Ge substituting for S (site 2 of 3) in TiS3 (P21/m) (1 in 24) was studied in vdW-DF2 (remark: doubtful), where its calculated HOMO-LUMO gap equals 0.000 eV.
Within PBEsol, AgInSe2(11-20) (R3m) (6.5 Å thick layer) is found to have an ionization energy of 5.3 eV.
Within LDA, Mg2Zn3SSe4 (Cm) (remark: doubtful: it includes the strain energy of another functional's geometry) is found to have an enthalpy of formation of -0.9 eV/atom.
Within r2SCAN, Rb2Hg2SnI4(101) (I4/mmm) (12.5 Å thick layer) is found to have an ionization energy of 4.6 eV.